First-principles data

formula & symmetry & system & method & q$_{Bader}$(P) [e] & QTAIM atomic basin volume of P [Å3] \\
\hline
iridium dioxide & #136 & bound P–vacancy pair, with the vacancy on the Ir site,, P coordinated by 6 O & r2SCAN & 3.50 & 3.4 \\